Computed values

crystal  symmetry  case  theory  remark  result
Pt4NiPd3Si8  Pm, no. 6  -  DFT-PBEsol  -  average bond length from Ni to its 10 closest atoms 2.572 Å; average bond length from Pd to its 10 closest atoms 2.648 Å
SnSe2O6  Pa-3  In substituting for Sn, 1 in 4  DFT-PBE  -  calculated largest gap near EF 2.666 eV; calculated ε(lowest unoccupied) − ε(highest occupied) 0.000 eV
Cs2MoTlF6  Fm-3m, no. 225  (110) surface, 13.5 Å thick film  HSE06@PBE  -  net spin moment 0.30 μ_B/atom
Hf6CoBi2  P-62m, no. 189  -  DFT-PBE  -  DOS within ~0.4 eV of EF 0.727 states/eV per atom
Na3Sn  I4/mmm, no. 139  (100) surface, 7.2 Å thick film  DFT-PBEsol  -  mean NN distance 3.134 Å; film thickness measured between the outermost atomic centers 4.923 Å; minimum interatomic distance 3.016 Å
ScAlO3  C2/m, no. 12  (100) surface, 18.5 Å thick film  DFT (LDA)  -  EA 2.73 eV
BeZrB  P-6m2, no. 187  -  r²SCAN+rVV10  -  DOS within ~0.4 eV of EF 0.385 states/eV per atom
YCI  C2/m  sheet, 2 layers  r²SCAN+rVV10  -  DOS within ~0.2 eV of EF 0.293 states/eV per atom
AgCu  P4/nmm, no. 129  substitutional Cd impurity at the Cu site (Cd_Cu), dopant: Cd, 6.25%  DFT-r2SCAN  doubtful: the k-mesh, or the interpolation on it, may be too coarse  DOS within ~0.4 eV of EF 0.279 states/eV per atom
CsKPtCl3Br3  R3m  (11-20) surface, 3.7 Å film  r²SCAN+D3(BJ)-ATM  -  calculated lowest direct bandgap 2.305 eV
Pt2Ni3  C2/m, no. 12  -  PET-OMat-S (machine-learned potential)  -  average volume per atom 12.9 Å³ per atom
PtCoO2 delafossite  -  neutral missing Pt atom (V_Pt), 28-atom host supercell  DFT-PBE  doubtful  total spin magnetic moment of the cell 0.617 μB
BiSbTe3  C2/m, no. 12  two-dimensional (2D) nanosheet, 1-layer slab  PBE+D3(BJ)  -  EA 4.24 eV
InCu3O2  R-3m, no. 166  (0001) surface, 6.5 Å thick film  DFT-PBE  -  EA 3.73 eV
delafossite CuInO2  R-3m  (11-20) surface, 8.3 Å film  r²SCANh  -  VBM depth below vacuum 4.90 eV
Ni4FePt3  I4/mmm, no. 139  -  EAM (force field)  -  isotropic aggregate VS 1.887 km/s; Debye characteristic temperature from elastic data 277.0 K